Within DD-PBE0 on HSE06 geometries, an Au_Hf center in baddeleyite-type HfO₂ (charge 0, spin 1/2, about C1 symmetry, nucleus: O with 3 Hf at 2.07 to 2.15 Å, 2.7 Å from the atom with the most spin) (remark: this charge is never the stable one) is found to have an isotropic ¹⁷O hyperfine constant A_iso of -2.82 MHz, a uniaxial hyperfine constant b of the oxygen-17 nucleus (A∥ = a + 2b) of -3.85 MHz, a ¹⁷O NQCC of 1.12 MHz and a spin-up minus spin-down electron count in the atom's Voronoi cell of 0.020 electrons.
Cr on In's site in bixbyite In2O3 [Ia-3] (charge +1, spin 1, on the In site with 6 O at a mean 2.19 Å, about C2 symmetry, nucleus: O with 1 Cr at 1.91 Å and 3 In at 2.26 to 2.32 Å, 1.91 Å from the atom with the most spin, mean of 2 alike) was studied in DD-PBE0 on HSE06 geometries, where its isotropic ¹⁷O hyperfine constant A_iso equals 2.95 MHz, its uniaxial hyperfine constant b of the oxygen-17 nucleus (A∥ = a + 2b) equals 4.78 MHz, its ¹⁷O NQCC equals -4.23 MHz and its spin-up minus spin-down electron count in the atom's Voronoi cell equals -0.028 electrons.
Tc on Ga's site in InGaZnO4 [P2/m] (Ga and Zn ordered in rows, charge +2, spin 1, about Cs symmetry, nucleus: O with 1 Tc at 1.78 Å and 2 Zn at 2.09 Å, 1.78 Å from the atom with the most spin) was studied in PBEsol on HSE06 geometries, where its isotropic ¹⁷O hyperfine constant A_iso equals -1.77 MHz, its uniaxial hyperfine constant b of the oxygen-17 nucleus (A∥ = a + 2b) equals -11.2 MHz, its ¹⁷O NQCC equals 5.23 MHz and its spin-up minus spin-down electron count in the atom's Voronoi cell equals 0.127 electrons.
A Zr_Al center in α-Al₂O₃ [R3̄c, No. 167] (charge 0, spin 1/2, about C1 symmetry, nucleus: O with 3 Al at 1.82 to 1.94 Å and 1 Zr at 2.09 Å, 2.09 Å from the atom with the most spin) was studied in PBEsol on HSE06 geometries, where its isotropic ¹⁷O hyperfine constant A_iso equals 1.72 MHz, its uniaxial hyperfine constant b of the oxygen-17 nucleus (A∥ = a + 2b) equals -5.45 MHz, its ¹⁷O NQCC equals -2.60 MHz and its spin-up minus spin-down electron count in the atom's Voronoi cell equals 0.066 electrons.
Within DD-PBE0 on HSE06 geometries, a vacancy of O next to a vacancy of Zr in monoclinic ZrO2 [P21/c] (charge -3, spin 1/2, on the O site with 3 Zr at a mean 2.09 Å, about C1 symmetry, nucleus: O with 4 Zr at 2.12 to 2.28 Å, 4.93 Å from the atom with the most spin) is found to have an isotropic ¹⁷O hyperfine constant A_iso of -5.89 MHz, a uniaxial hyperfine constant b of the oxygen-17 nucleus (A∥ = a + 2b) of -1.10 MHz and a spin-up minus spin-down electron count in the atom's Voronoi cell of 0.009 electrons.
Oᵢ–Ge_Si in alpha-quartz SiO₂ [P3₂21, No. 154] (charge +2, spin 1, about C1 symmetry, nucleus: O with 2 Si at 1.57 to 1.65 Å, 3.32 Å from the atom with the most spin) was studied in DD-PBE0 on HSE06 geometries, where its isotropic ¹⁷O hyperfine constant A_iso equals -3.72 MHz, its uniaxial hyperfine constant b of the oxygen-17 nucleus (A∥ = a + 2b) equals -1.30 MHz, its ¹⁷O NQCC equals -5.14 MHz and its spin-up minus spin-down electron count in the atom's Voronoi cell equals 0.011 electrons.
Within DD-PBE0 on HSE06 geometries, an Al_Si center in sinoite (Si₂N₂O) (charge 0, spin 1/2, about C1 symmetry, nucleus: O with 2 Si at 1.61 to 1.64 Å, 2.64 Å from the atom with the most spin) is found to have an isotropic ¹⁷O hyperfine constant A_iso of -13.0 MHz, a uniaxial hyperfine constant b of the oxygen-17 nucleus (A∥ = a + 2b) of -4.44 MHz, a ¹⁷O NQCC of -5.26 MHz and a spin-up minus spin-down electron count in the atom's Voronoi cell of 0.023 electrons.
Within r2SCAN on HSE06 geometries, Li on Zn's site next to a vacancy of Zn in wurtzite ZnO [P63mc] (charge -2, spin 1/2, about C1 symmetry, nucleus: O with 2 Zn at 1.97 Å and 1 Li at 1.98 Å, with the most spin) (remark: in a test radical the isotropic part was over 25% off the all-electron value) is found to have an isotropic ¹⁷O hyperfine constant A_iso of -95.7 MHz and a uniaxial hyperfine constant b of the oxygen-17 nucleus (A∥ = a + 2b) of -115 MHz.
Within DD-PBE0 on HSE06 geometries, a Fe_Sn center in rutile SnO₂ (charge 0, spin 2, about D2h symmetry, nucleus: O with 3 Sn at 2.05 to 2.07 Å, 3.79 Å from the atom with the most spin, mean of 4 alike) is found to have an isotropic ¹⁷O hyperfine constant A_iso of -0.80 MHz, a uniaxial hyperfine constant b of the oxygen-17 nucleus (A∥ = a + 2b) of -0.30 MHz, a ¹⁷O NQCC of 6.54 MHz and a spin-up minus spin-down electron count in the atom's Voronoi cell of 0.005 electrons.
Within hybrid DFT (HSE06), V_O–N_O in monoclinic Ga₂O₃ (charge 0, spin 1/2, on the O site with 3 Ga at a mean 1.91 Å and the O site with 4 Ga at a mean 2.01 Å, about Cs symmetry, nucleus: O with 3 Ga at 1.84 to 1.95 Å, 3.25 Å from the atom with the most spin, mean of 2 alike) (remark: this charge is never the stable one) is found to have an isotropic ¹⁷O hyperfine constant A_iso of -13.2 MHz, a uniaxial hyperfine constant b of the oxygen-17 nucleus (A∥ = a + 2b) of -1.87 MHz, a ¹⁷O NQCC of 4.93 MHz, a η_EFG of 0.41, a spin-up minus spin-down electron count in the atom's Voronoi cell of 0.022 electrons and an atomic s spin population ρ_s (PAW sphere) of 0.002 electrons.
Within DD-PBE0 on HSE06 geometries, a vacancy of O in hexagonal La2O3 [P-3m1] (charge +1, spin 1/2, on the O site with 6 La at a mean 2.73 Å, about D3d symmetry, nucleus: O with 4 La at 2.30 to 2.45 Å, 2.3 Å from the atom with the most spin, mean of 6 alike) is found to have an isotropic ¹⁷O hyperfine constant A_iso of -4.23 MHz, a uniaxial hyperfine constant b of the oxygen-17 nucleus (A∥ = a + 2b) of -0.64 MHz, a ¹⁷O NQCC of -0.50 MHz and a spin-up minus spin-down electron count in the atom's Voronoi cell of 0.005 electrons.